DFT results

Compound; Symmetry; Functional; Result
VPdRb2Br6; P4/mmm; DFT (r2SCAN); magnetic moment 0.00 μB/atom
ReMn3O6; P21/c; r²SCAN+rVV10; "density 7.15 g/cm³; energy above competing phases 100 meV/atom; cohesive energy 5.44 eV/atom; states at Fermi level 0.15 per eV per atom"
NbLa2LiO6; R-3; an optimally tuned hybrid (PBE-based, with a spin-orbit correction); calculated excess of the least direct gap over the band gap, by the optimally tuned hybrid 0.06 eV
Co3La3CaC3; Pmmm; DFT (r2SCAN); formation energy -0.12 eV/atom